formula	symmetry	functional	average nearest-neighbor distance around C (CN = 2) [Å]	average nearest-neighbor distance around Si (CN = 2) [Å]
monoclinic K4SiCN4	C2/m, #12	DFT-r2SCAN	1.240	1.598